DFT results

Crystal; Space group; System; Functional; Atomic volume [Å3/atom]
rubidium iron selenide RbFeSe₂; C2/c; -; PBEsol; 28
scandium bismuth selenide Sc₄Bi₃Se; Cmmm; Cmmm ordering; PBEsol; 25